## AlCu11 (P-62m), Au_{Cu} (site 4 of 4), 1/33 substitution
HSE06 results
remark: doubtful
density of states N(E) averaged over approximately EF ± 0.4 eV: 0.190 states/eV per atom

## La2Ni2AsP (P-6m2), neutral Ni vacancy (next to 3 P), 24-atom cell
vdW-DF-cx results
density of states N(E) averaged over approximately EF ± 0.4 eV: 0.563 states/eV per atom

## In3Mg4 (P6_3/m), Ag_{Mg} (next to 9 In and 3 Mg), 1/16 substitution
HSE06 results
density of states N(E) averaged over approximately EF ± 0.4 eV: 0.354 states/eV per atom

## AlCrHfC (P-6m2)
r²SCAN results
density of states N(E) averaged over approximately EF ± 0.4 eV: 0.355 states/eV per atom
spin polarization ratio near the Fermi energy: 12.73 %
largest atomic spin magnetic moment: 1.949 μB

## PdTi4S8 (C2/m)
r²SCAN+SOC results
density of states N(E) averaged over approximately EF ± 0.4 eV: 0.337 states/eV per atom

## W3TaSe7Te (P3m1), Mo_{W} (site 1 of 3), x_Mo = 8.33%
r²SCAN results
remark: doubtful: the cells may be in different spin or electronic states, so their differences needn't come from the stated change
density of states N(E) averaged over approximately EF ± 0.4 eV: 0.190 states/eV per atom

## MgTiCu4In2 (P4/mmm)
AM05 results
density of states N(E) averaged over approximately EF ± 0.4 eV: 0.352 states/eV per atom

## Fe8RuMo3 (P3m1), neutral V_{Fe} (site 2 of 4), supercell of 36 atoms
r²SCAN+rVV10 results
remark: doubtful
density of states N(E) averaged over approximately EF ± 0.4 eV: 0.844 states/eV per atom
spin polarization ratio near the Fermi energy: -16.42 %
cell spin magnetic moment: 62.43 μB
largest atomic spin magnetic moment: 2.926 μB

## IrRu5W2 (I4/mmm), Pt_{Ir}, 1/4 substitution
AM05 results
density of states N(E) averaged over approximately EF ± 0.4 eV: 0.778 states/eV per atom

## nine-layer rhombohedral barium ruthenate, Rb_{Ba} (site 2 of 2), 1/6 substitution
SOGGA results
density of states N(E) averaged over approximately EF ± 0.4 eV: 0.603 states/eV per atom

## Ga2AuPtLa (Cmme)
SG4 results
density of states N(E) averaged over approximately EF ± 0.4 eV: 0.589 states/eV per atom

## Pd3Ca2Si (R-3m), Ge_{Si}, 1/4 substitution
HSE06 results
density of states N(E) averaged over approximately EF ± 0.4 eV: 0.241 states/eV per atom

## Hf3Cu4Si4 (C2/m), neutral Si vacancy (9-fold site), 33-atom cell
PBEsol results
density of states N(E) averaged over approximately EF ± 0.4 eV: 0.394 states/eV per atom

## Ca2RuZn3 (R-3m), Li substituting for Ca, 1 in 8
PBEsol+U results
density of states N(E) averaged over approximately EF ± 0.4 eV: 0.447 states/eV per atom

## IrZrP (Pnma), S_{P}, 1/8 substitution
HSE06 results
density of states N(E) averaged over approximately EF ± 0.4 eV: 0.204 states/eV per atom

## Mo4Ta (I4/mmm)
HSE06 results
density of states N(E) averaged over approximately EF ± 0.4 eV: 0.346 states/eV per atom

## YLaPS (R3m), neutral V_{S}, supercell of 52 atoms
PBEsol results
density of states N(E) averaged over approximately EF ± 0.4 eV: 0.361 states/eV per atom

## delafossite CoPtO2, Ca_{Pt}, x_Ca = 14.3%
BLYP results
density of states N(E) averaged over approximately EF ± 0.4 eV: 0.188 states/eV per atom

## Cu3CaSr2O6 (C2/m)
HSE06 results
density of states N(E) averaged over approximately EF ± 0.4 eV: 0.146 states/eV per atom
maximum phonon frequency at Γ (simulation cell): 537.3 cm^-1
energy of mixing ΔE_mix (reference states: SrCuO2 and CaCuO2, both in space group P4/mmm): 8.098 meV per atom

## Y8P3Se4S (R-3m)
vdW-DF-C09 results
density of states N(E) averaged over approximately EF ± 0.4 eV: 0.347 states/eV per atom

## Pb3Sr5F (Fmmm), neutral F_{i}, supercell of 36 atoms
r²SCAN+SOC results
density of states N(E) averaged over approximately EF ± 0.4 eV: 0.500 states/eV per atom

## GaCa4Sb (P4/mmm), neutral Ga_{Sb}, supercell of 24 atoms
PBEsol+D3(BJ) results
density of states N(E) averaged over approximately EF ± 0.4 eV: 0.655 states/eV per atom

## A15 trimolybdenum silicide, Cu_{Si}, 1/8 substitution
HSE12 results
density of states N(E) averaged over approximately EF ± 0.4 eV: 0.346 states/eV per atom

## Pt4MoVSi6 (Pm), neutral Vac_{Pt} (site 1 of 4), supercell of 24 atoms
r²SCAN results
density of states N(E) averaged over approximately EF ± 0.4 eV: 0.261 states/eV per atom

## Pd2Co5Fe7 (P4/mmm), Zn_{Fe} (site 3 of 4), x_Zn = 14.3%
LDA results
remark: doubtful
density of states N(E) averaged over approximately EF ± 0.4 eV: 1.395 states/eV per atom
spin polarization ratio near the Fermi energy: -26.38 %
cell spin magnetic moment: 16.45 μB
largest atomic spin magnetic moment: 2.771 μB

## TaW2N3 (P3m1), C substituting for N (site 3 of 6), 1 in 24
MS0 results
density of states N(E) averaged over approximately EF ± 0.4 eV: 0.573 states/eV per atom

## NiPdGe (P4/nmm), Au_{Pd}, x_Au = 25%
r²SCAN results
density of states N(E) averaged over approximately EF ± 0.4 eV: 0.378 states/eV per atom

## Zr5CuSb3 (P63/mcm), neutral Sb-on-Cu antisite, 36-atom cell
PBEsol results
density of states N(E) averaged over approximately EF ± 0.4 eV: 0.543 states/eV per atom

## AlCu2Pt4Ru (P4/mmm), neutral Ru_{Pt}, supercell of 32 atoms
r²SCAN+SOC results
density of states N(E) averaged over approximately EF ± 0.4 eV: 0.829 states/eV per atom

## β-tungsten, La_{W} (12-fold site), x_La = 12.5%
HSE06 results
density of states N(E) averaged over approximately EF ± 0.4 eV: 0.698 states/eV per atom

## VWO4 (I4_1md)
PBEsol results
density of states N(E) averaged over approximately EF ± 0.4 eV: 0.400 states/eV per atom

## Mo2W4C3 (Cm)
r²SCAN results
density of states N(E) averaged over approximately EF ± 0.4 eV: 0.554 states/eV per atom